DFT results

Ge6Si5Zr [P3m1] | PET-MAD-S 1.6 (machine-learned potential) | lowest zone-center optical phonon frequency (negative if imaginary): -31.16 cm-1